rVV10 predicts that Hf4Ni4BiSb3 (Amm2, #38) has a mean density of states in a window of roughly ±0.4 eV centred on EF of 0.650 states/eV per atom and a total-energy difference E − E(ordered Fmm2) of 1.869 meV/atom.

GGA-PBEsol predicts that Mn3TeO8 (P2, #3) (remark: doubtful: the average over energy may be far from the value at the Fermi level itself, and can even change the other way) has a mean density of states in a window of roughly ±0.4 eV centred on EF of 0.322 states/eV per atom and a spin polarization near EF of -2.78 %.

r²SCAN predicts that ZnCuAl4O8 (F-43m, #216) (at 2 GPa) has a mean density of states in a window of roughly ±0.4 eV centred on EF of 0.222 states/eV per atom, a spin polarization near EF of -97.99 % and a largest atomic spin magnetic moment of 0.650 Bohr magnetons.

HSE gives Ni6CoSi7 (P4/mmm, #123) (-1.5% biaxial strain in the (100) plane, other dimensions held) a mean density of states in a window of roughly ±0.4 eV centred on EF of 0.204 states/eV per atom, an elastic strain energy of 6.540 meV/atom and a mean in-plane stress σ∥ (positive = tensile) of -6.377 GPa.

mBEEF gives La5Cd2Sn (I4/mcm, #140) (-3.6% biaxial strain in the (001) plane, other dimensions held) a mean density of states in a window of roughly ±0.4 eV centred on EF of 1.163 states/eV per atom.

TM predicts that WTiTa2O8 (Cm, #8) has a mean density of states in a window of roughly ±0.4 eV centred on EF of 0.198 states/eV per atom.

GGA-PBEsol predicts that Ba2SrY3Ag3Sn3 (Imm2, #44) (+2% biaxial strain in the (100) plane, other dimensions held) has a mean density of states in a window of roughly ±0.4 eV centred on EF of 0.594 states/eV per atom, an elastic strain energy of 6.856 meV/atom and a mean in-plane stress σ∥ (positive = tensile) of 1.896 GPa.

GGA-PBEsol gives Fe9Al2Ga (P-3m1, #164) a mean density of states in a window of roughly ±0.4 eV centred on EF of 0.714 states/eV per atom, a spin polarization near EF of -18.54 % and a largest atomic spin magnetic moment of 2.330 Bohr magnetons.

v2-sregTM gives VPt3Se4Te4 (P3m1) (no spin) a mean density of states in a window of roughly ±0.4 eV centred on EF of 0.493 states/eV per atom.

optPBE-vdW gives Pt2Al (Pnma, #62) (+1.2% biaxial strain in the (010) plane) a mean density of states in a window of roughly ±0.4 eV centred on EF of 0.365 states/eV per atom.

r²SCAN gives Ni3AuN (Pm-3m, #221) a mean density of states in a window of roughly ±0.4 eV centred on EF of 1.098 states/eV per atom.

MS-B86bl gives Sn9Si2C (P3m1, #156) a mean density of states in a window of roughly ±0.4 eV centred on EF of 0.201 states/eV per atom.